First-principles data

Formula	Space group	System	Theory	Remark	Result
orthorhombic Al₄Se₄TeS	Pmm2	under biaxial strain of -3% in the (100) plane	GW (G0W0@r2SCAN)	-	calculated Eg 3.64 eV
triclinic C₁₀H₇As₃	P1̄	-	r2SCAN+D3(BJ)	-	volume per atom 13.1 Å3/atom
tetragonal Pt₂MnSc	P4/mmm	-3.6% biaxial (001) strain at constant perpendicular cell length	GGA-PBEsol	-	mean distance to the closest neighbouring atom 2.702 Å; shortest center-to-vertex distance in the Mn coordination polyhedron 2.702 Å; longest Mn–X distance (X = first-shell neighbor) 2.768 Å
rhombohedral Al₄Ag	R3̄m	-1.2% axial strain in the [11̄00] direction	r²SCAN	-	volume per atom 16.1 Å3/atom
cubic NiIr₇	Fm3̄m	-	HSE06	-	calculated Eg 0.00 eV
tetragonal SnZrBa₂O₆	P4/mmm	-	SevenNet-l3i5 (machine-learned potential)	-	E_f -2.72 eV/atom
rhombohedral MnCaCl₆	R3̄	-	HSE06	-	calculated Eg 2.11 eV
cubic AlPtCoTi	F4̄3m	-	PBEsol+DMFT	-	highest long-lived on-site d-electron moment in the paramagnetic (PM) phase 1.155 Bohr magnetons; maximum equal-time d-shell moment 1.621 Bohr magnetons
Si7C5Ge2	R3m	at 2 GPa	r2SCAN+rVV10	-	calculated Eg 0.00 eV
rhombohedral Ge₃AsO₄F₃	R3	-	r2SCAN+rVV10	-	calculated Eg 4.32 eV
monoclinic NSe	P2₁/c	-	AK13	doubtful	directionally averaged hole effective mass (harmonic mean) 2.220 m_0
monoclinic GaSr₂Se₄	P2₁/c	-	r²SCAN	-	E_f -1.61 eV/atom